Calculations on the reaction Si2Cl6* → 2 SiCl3* on Ni/Si-terminated NiSi(111) precovered with 2.6 Si per nm² (1.16 nm² cell) with harmonic transition-state theory on optB88-vdW//rev-vdW-DF2 (remark: the same calculation in rev-vdW-DF2 missed its lab check on clean surfaces' barriers; only an estimate, as no saddle converged; may be too fast, as any rise to the separated fragments isn't counted) yield a log10 of the forward rate constant in s⁻¹ (200 °C) of 1.3, a log10 of the forward rate constant in s⁻¹ (300 °C) of 3.4, a log10 of the forward rate constant in s⁻¹ (400 °C) of 4.9 and a log10 of the reaction probability per collision from the gas (300 °C) of -7.8. With DD-PBE0, we obtain for Cl interstitial in low-density amorphous InGaZnO4 (4.75 g/cm³) (position occupied in the -1 charge state by chloride, with Zn–Cl bond distances of 2.25 and 2.67 Å, ε_F at the CBM, Cl chemical potential taken from ½Cl2) (remark: a learned potential made the glass; not checked against measurements; one site in one model) a formation energy (charge -1) of -3.01 eV. Calculations on one adsorbed Pt atom on an Cu(100) substrate (non-reacted adsorption configuration) with RPBE (remark: the same calculation in r2SCAN+rVV10 missed its lab check) yield a binding energy against the free atom (positive if bound) of 4.39 eV. Calculations on polar orthorhombic (Pca21) ZrO2 with La on 12.5% of the cation sites and compensating vacancies on 3.12% of the O sites, with the dopants filling adjacent cation planes in turn, normal to the polar phase's b axis (stress-free, Zr28La4O62 cell, single domain, axis 1 the long one and 3 along the polarization as counted from fluorite) with PBEsol (remark: not checked against measurements; linear only in small strains; functionals disagree widely) yield a piezoelectric constant e33 of -1.10 C/m². With HSE06 on r²SCAN geometries, we obtain for an O vacancy (charge +1; the missing O was bonded to 1 Ga and 2 Zn; nearest metals Ga at 1.9 Å, Zn at 2.3 Å, Zn at 2.5 Å, Ga at 3.3 Å and Ga at 3.5 Å) in amorphous ternary oxide containing gallium and zinc in a mole ratio of 5 to 1 (remark: not checked against measurements; a learned potential made the glass; this form is never the stable one in HSE06) a standard deviation of the whole ESR pattern from In, Ga and H hyperfine splittings of 98.9 mT, a standard deviation of the whole ESR pattern from In, Ga and H hyperfine splittings (without the nucleus that adds most) of 3.6 mT and a participation ratio of the spin (as a share of a cell of about 170 atoms) of 0.023. Calculations on an N atom (bonded to 3 Si at 1.67 to 1.78 Å; 2.8 Å from the defect's centre; 6.5 Å into the amorphous Si3N4 from the interface) at an N vacancy (charge +1; 4.6 Å into the amorphous Si3N4 from the interface) in a stack of layer of SiO2 on top of Si3N4 with PBEsol ΔSCF on HSE06 geometries (remark: atoms' shifts narrowly missed their lab check; one small model of the interface) yield a core-level N 1s binding-energy shift (relative to the mean line inside the amorphous Si3N4 without the defect) of -0.72 eV, an initial-state part of the N 1s shift (relative to the mean line inside the amorphous Si3N4 without the defect) of -0.77 eV and a final-state (screening) part of the N 1s shift (relative to the mean line inside the amorphous Si3N4 without the defect) of 0.05 eV. Calculations on the gas-phase dissociative electron attachment e⁻ + SiMe2(vinyl) → SiMe2⁻ + C2H3 with B2GP-PLYP-D3(BJ)//ωB97X-D3(BJ) (remark: not checked against measurements) yield a thermochemical threshold energy at 0 K of 2.75 eV. Calculations on perovskite SrTiO3 with 1 Ti replaced by Hf in a supercell of 4 formula units (P1 structure, (110) film constrained to the SrRuO3 lattice) with HSE06 on r²SCAN+rVV10 geometries (remark: not checked against measurements; for one orientation of the dopants) yield a calculated band gap of 3.8 eV. Calculations on the reaction CH3N(C)CH* → CH3NCH* + C* on Rh(111) with RPBE//rev-vdW-DF2 yield an activation barrier from the adsorbed reactant of 0.97 eV. Calculations on the Si-terminated NiSi2(111) slab with O substituted at one Si site 4.6 Å below the surface (O displaced from the lattice site after relaxation) with rev-vdW-DF2 yield a height of O above the clean surface's top atoms of -3.88 Å, a displacement of O from the lattice site of 1.15 Å, a distance from O to the nearest Si of 1.64 Å, a distance from O to the nearest Ni of 2.06 Å, a Bader charge of O of -1.34 e and a largest displacement of a host atom of 0.14 Å. Calculations on gaseous TaCl4(NHMe) (name: tetrachloro(methylamido)tantalum) with ωB97M-V//ωB97X-D3(BJ) yield a change in the cation's energy on relaxing from the neutral's geometry of -1.18 eV and a change in the anion's energy on relaxing from the neutral's geometry of -0.27 eV. With RPBE//rev-vdW-DF2, we obtain for the reaction Ru(CH3NC(CH2)NCH3)(Me-amd)* → Ru(Me-amd)* + CH3NC(CH2)NCH3* on Ru(10-11) (Me-amd: N,N'-dimethylacetamidinate) (remark: no saddle was found on the path) an energy of the proposed path's top above the adsorbed reactant of 1.90 eV. Calculations on the gas-phase dissociative electron attachment e⁻ + CuCp(CO) → Cu(CO)⁻ (as loosely held pieces) + Cp with PBE0-D3(BJ)//ωB97X-D3(BJ) (remark: not checked against measurements; a ground state's spin is unsure) yield a thermochemical threshold energy at 0 K of 3.03 eV. Calculations on gaseous GaMe2(OH2) (name: aquadimethylgallium) with r²SCAN-D4//ωB97X-D3(BJ) (remark: not checked against measurements) yield a vertical ionization energy of 6.41 eV, an adiabatic ionization energy of 5.14 eV, a vertical electron affinity of 0.23 eV, an adiabatic electron affinity (the anion is in loosely held pieces) of 1.03 eV and an anion vertical detachment energy (the anion is in loosely held pieces) of 1.59 eV. Calculations on the elementary step Al(C2H5)3* + RhCl3* → Al(C2H5)3Cl* + RhCl2* on Al/Rh-terminated RhAl(110) with rev-vdW-DF2 (remark: this method missed its lab check; only an estimate, as no saddle converged) yield an activation barrier from the separately adsorbed reactants of 0.58 eV. With transition-state theory on rev-vdW-DF2//r²SCAN+rVV10, we obtain for the reaction N-H* + AlEt3 → N-AlEt2* + C2H6 (first ligand exchange) on β-Si3N4(0001) bearing 6.0 NH2 groups and 6.0 NH groups per nm² (in-plane supercell area 1.50 nm²) (remark: r2SCAN+rVV10 missed its lab check on barriers) a log10 of the rate constant of crossing the barrier in s⁻¹ (from the adsorbed state, 100 °C) of -0.9, a log10 of the rate constant of crossing the barrier in s⁻¹ (from the adsorbed state, 200 °C) of 2.0, a log10 of the rate constant of crossing the barrier in s⁻¹ (from the adsorbed state, 300 °C) of 3.8 and a log10 of the rate constant of crossing the barrier in s⁻¹ (from the adsorbed state, 400 °C) of 5.1. Calculations on Ru substituting for Be in alpha-BeO with DD-RSH-CAM yield a distance from the Ru atom to its nearest neighbour, O (charge +3) of 1.73 Å, a displacement of the Ru atom from the lattice site (charge +3) of 0.30 Å, a distance from the Ru atom to its nearest neighbour, O (charge +2) of 1.82 Å, a displacement of the Ru atom from the lattice site (charge +2) of 0.25 Å, a distance from the Ru atom to its nearest neighbour, O (charge +1) of 1.90 Å and a displacement of the Ru atom from the lattice site (charge +1) of 0.29 Å. Calculations on the reaction O-H* + MoO2Cl2 → O-MoOCl2(OH)* on a-Ta2O5 slab with 4.7 surface OH per nm² (in-plane cell area 1.27 nm²) with HSE06-D3(BJ)//r²SCAN+rVV10 (remark: r2SCAN+rVV10 missed its lab check on barriers; a lower path may exist; a proton moves first, over the path's highest saddle; one patch of a glass that a learned potential made; other bonds change too; the slab has a lower form) yield a transition-state energy (relative to the separated reactants, after a proton's move) of -1.74 eV. With HISS, we obtain for a +2 charged peroxide defect (self-trapped holes) in amorphous indium gallium zinc oxide (In:Ga:Zn = 2:1:2) (on atoms within a few Å of an O site at the top of the valence band, originally bonded to In at 2.06 Å, In at 2.08 Å, Zn at 2.09 Å, Zn at 2.20 Å, Fermi level at the conduction band minimum, against the perfect film) (remark: a learned potential made the glass; not checked against measurements, and a related check on crystals missed; one site in one model) a formation energy (charge +2) of 4.26 eV. With ωB97M-V/C-PCM//B3LYP-D4, we obtain for the aqueous oxidation of the Si-Si bond of Si(OH)-Si under the dimer of a nine-atom cage cut from Si(100) and capped with H (a cluster model of silicon) by peracetic acid (extra explicit H2O: 3, etchant: 1 mol/L, reaction type: multistep oxidation) (remark: this method missed its lab check) a Gibbs energy of the reactant complex relative to the separated reactants (25 °C) of 21.1 kJ/mol, a Gibbs energy of the first transition state relative to the separated reactants (Si-O forms and 2 H transfers, 25 °C) of 91.4 kJ/mol, a Gibbs energy of the intermediate relative to the separated reactants (adduct, 25 °C) of 81.0 kJ/mol, a Gibbs energy of the second transition state relative to the separated reactants (Si-O forms, Si-Si breaks and O-O breaks, 25 °C) of 86.9 kJ/mol and a Gibbs energy of the product complex relative to the separated reactants (25 °C) of -495.1 kJ/mol. With r²SCAN-D4//ωB97X-D3(BJ), we obtain for the gas-phase dissociative ionization e⁻ + Ta(NEtMe) → Ta⁺ + NEtMe + 2 e⁻ (remark: not checked against measurements; an atom's spin-orbit lowering may be too small) a thermochemical threshold energy at 0 K of 10.92 eV. With ωB97X-D3(BJ), we obtain for gaseous TiH2F2⁻ (doublet, anion of: difluorodihydridotitanium) a zero-point energy of 0.382 eV, a lowest harmonic wavenumber of 179 cm-1 and a highest harmonic wavenumber of 1515 cm-1. With transition-state theory on rev-vdW-DF2//r²SCAN+rVV10, we obtain for Hf(NO3)4 adsorbed on Cu2O(100) with bridging OH at an areal density of 5.6/nm², standing in for copper's native oxide (surface cell area 1.43 nm², p = 10 Pa) (remark: not checked against measurements) a log10 of the equilibrium fractional coverage by the intact molecule, ignoring reactions (250 °C) of -2.9. Calculations on the gas-phase unimolecular decomposition of the SnH2Br cation to SnHBr + H⁺ with ωB97M-V//ωB97X-D3(BJ) (remark: not checked against measurements) yield a dissociation energy at 0 K of 7.35 eV.